When α′-CoFe (at 1.5 gigapascals) is calculated with DFT-PBEsol, the mean density of states in a window of roughly ±0.2 eV centred on EF is 0.725 states/eV per atom, the ⟨vF⟩ is 3.849 10⁵ m/s, the spin polarization near the Fermi level is -57.26 % and the max. atomic spin moment ms is 2.734 μB. Experiment gives CoFe (Pm-3m) at ambient pressure an ordered moment of 2.9 μB (for Fe).

We ran DFT-PBEsol on IrPtNi₂Si₄ (space group Pm) (uniaxial strain ∥ [001]: +0.5%) and found that its mean density of states in a window of roughly ±0.2 eV centred on EF is 0.270 states/eV per atom, its energy difference ΔE with respect to the unstrained lattice is 0.200 meV per atom and its uniaxial stress σ (positive in tension) is 0.946 GPa.

When niobium indium carbide MAX phase (space group P6₃/mmc) ((11-20) biaxial strain, ε = +0.75%) is calculated with revTPSS, the mean density of states in a window of roughly ±0.2 eV centred on EF is 0.447 states/eV per atom.

When ZrN (zirconium nitride) (space group P6₃/mmc) (shear strain of +0.75% between the [11-20] and [0001] directions) is calculated with DFT (LDA), the mean density of states in a window of roughly ±0.2 eV centred on EF is 0.272 states/eV per atom, the energy difference ΔE with respect to the unstrained lattice is 0.265 meV per atom and the shear stress is 0.999 GPa.

We ran rVV10 on WMo₃ (space group P2/m) (ε = +4.5% along [100], all other strain components zero) and found that its mean density of states in a window of roughly ±0.2 eV centred on EF is 0.604 states/eV per atom, its ⟨vF⟩ is 6.473 10⁵ m/s, its energy difference ΔE with respect to the unstrained lattice is 37.10 meV per atom and its uniaxial stress σ (positive in tension) is 15.57 GPa.

We ran DFT-PBEsol on YTiGe (space group P4/nmm) (+2.4% biaxial strain in the (001) plane) and found that its mean density of states in a window of roughly ±0.2 eV centred on EF is 1.056 states/eV per atom, its energy difference ΔE with respect to the unstrained lattice is 12.68 meV per atom and its mean in-plane stress (negative in compression) is 4.288 GPa.

When BaAl4 (space group I4/mmm) (at 1 GPa) is calculated with PBE+D3(BJ), the mean density of states in a window of roughly ±0.2 eV centred on EF is 0.246 states/eV per atom.

We ran DFT-r2SCAN on a two-dimensional crystal of FeSe (iron selenide) (in-plane εxx = εyy = +3%) (remark: doubtful) and found that its mean density of states in a window of roughly ±0.2 eV centred on EF is 0.564 states/eV per atom.

When TiZr2TaSi4 (space group Pmm2) is calculated with RPBE, the mean density of states in a window of roughly ±0.2 eV centred on EF is 0.536 states/eV per atom.

When ZrTaTe₄ (space group P-3m1) (uniaxial strain ∥ [11-20]: +0.75%) is calculated with rev-vdW-DF2, the mean density of states in a window of roughly ±0.2 eV centred on EF is 0.569 states/eV per atom.

When TiTaSi2 (space group P-6m2) is calculated with DFT-PBE, the mean density of states in a window of roughly ±0.2 eV centred on EF is 0.415 states/eV per atom and the ⟨vF⟩ is 6.645 10⁵ m/s.

When a two-dimensional crystal of VCl₃ (vanadium(III) chloride) (in-plane εxx = εyy = -1.2%) is calculated with DFT (LDA), the mean density of states in a window of roughly ±0.2 eV centred on EF is 1.046 states/eV per atom, the spin polarization near the Fermi level is 100 % and the max. atomic spin moment ms is 1.706 μB.

We ran DFT-r2SCAN on ZrMoPBr (space group Pmm2) and found that its mean density of states in a window of roughly ±0.2 eV centred on EF is 0.447 states/eV per atom and its ⟨vF⟩ is 2.425 10⁵ m/s.

We ran DFT-r2SCAN on TiWNi₂Si₄ (space group P2/m) (at 8 gigapascals) and found that its mean density of states in a window of roughly ±0.2 eV centred on EF is 0.433 states/eV per atom.

When beta-dichromium nitride (space group P-31m) (ε_biax = +1.5% in the (0001) plane, all other strains zero) is calculated with DFT-PBEsol, the mean density of states in a window of roughly ±0.2 eV centred on EF is 1.015 states/eV per atom, the energy difference ΔE with respect to the unstrained lattice is 8.867 meV per atom and the mean in-plane stress (negative in compression) is 9.702 GPa.

We ran DFT-r2SCAN on ZrTe2 (space group P-3m1) and found that its mean density of states in a window of roughly ±0.2 eV centred on EF is 0.272 states/eV per atom and its ⟨vF⟩ is 5.136 10⁵ m/s.